Cl/Si(001)-(2×1), reaction SiH4(g) + Cl* → SiH3* + HCl(g) (exchange with a surface group; the two bonds swap partners) at a surface Si atom, 2.36 nm² cell; rev-vdW-DF2//r2SCAN+rVV10 (remark: not checked against measurements); energy of adsorption before reaction, with negative values for bound states -0.11 eV